DFT results

With r2SCAN + SOC, we obtain for Hf₃Ni₄Sb₄ (space group I4̄2m, tetragonal) a magnitude of the valence-band spin splitting of 9 meV, a spin-splitting parameter α of the valence band of 0.21 eV Å and a CB spin splitting of 7 meV.
With r2SCAN + SOC, we obtain for Ti₂Co₂BiSb (space group Pm, monoclinic) a magnitude of the valence-band spin splitting of 0.00 meV, a spin-splitting parameter α of the valence band of 0.07 eV Å, a CB spin splitting of 8 meV and a CB spin-splitting coefficient α of 0.12 eV Å.
Calculations on BaAg₂SiTe₂S₂ (space group Fmm2, orthorhombic) with r2SCAN + SOC yield a magnitude of the valence-band spin splitting of 0.00 meV, a spin-splitting parameter α of the valence band of 0.08 eV Å, a CB spin splitting of 0.00 meV and a CB spin-splitting coefficient α of 0.06 eV Å.
With r2SCAN + SOC, we obtain for Tl2Cu2SnS4 (space group Ibam) a magnitude of the valence-band spin splitting of 0.00 meV, a spin-splitting parameter α of the valence band of 0.00 eV Å, a CB spin splitting of 0.00 meV and a CB spin-splitting coefficient α of 0.00 eV Å.
Calculations on MoO₃ (space group R3c, rhombohedral) with r2SCAN + SOC yield a magnitude of the valence-band spin splitting of 0.00 meV and a CB spin splitting of 130 meV.
Calculations on Ca7RuN6 (space group Pbcn) with r2SCAN + SOC yield a magnitude of the valence-band spin splitting of 0.00 meV, a spin-splitting parameter α of the valence band of 0.00 eV Å, a CB spin splitting of 0.00 meV and a CB spin-splitting coefficient α of 0.00 eV Å.
With r2SCAN + SOC, we obtain for C₁₁H₉FN₂O₅ (space group P1̄, triclinic) a magnitude of the valence-band spin splitting of 0.00 meV, a spin-splitting parameter α of the valence band of 0.00 eV Å, a CB spin splitting of 0.00 meV and a CB spin-splitting coefficient α of 0.00 eV Å.
Calculations on Sr4Zr3O10 (space group Pbca) with r2SCAN + SOC yield a magnitude of the valence-band spin splitting of 0.00 meV, a spin-splitting parameter α of the valence band of 0.00 eV Å, a CB spin splitting of 0.00 meV and a CB spin-splitting coefficient α of 0.00 eV Å.
Calculations on ordered Ge₀.₄₃₇₅Si₀.₅₆₂₅ (space group P1, triclinic) with r2SCAN + SOC yield a magnitude of the valence-band spin splitting of 0.00 meV and a CB spin splitting of 1 meV.
With r2SCAN + SOC, we obtain for K₂S₂O₅ (space group P2₁/m, monoclinic) a magnitude of the valence-band spin splitting of 0.00 meV, a spin-splitting parameter α of the valence band of 0.00 eV Å, a CB spin splitting of 0.00 meV and a CB spin-splitting coefficient α of 0.00 eV Å.
Calculations on MgO (space group R3̄m, rhombohedral) with r2SCAN + SOC yield a magnitude of the valence-band spin splitting of 0.00 meV, a spin-splitting parameter α of the valence band of 0.00 eV Å, a CB spin splitting of 0.00 meV and a CB spin-splitting coefficient α of 0.00 eV Å.
Calculations on PtGeSe₄ (space group C2/m, monoclinic) with r2SCAN + SOC yield a magnitude of the valence-band spin splitting of 0.00 meV, a spin-splitting parameter α of the valence band of 0.00 eV Å, a CB spin splitting of 0.00 meV and a CB spin-splitting coefficient α of 0.00 eV Å.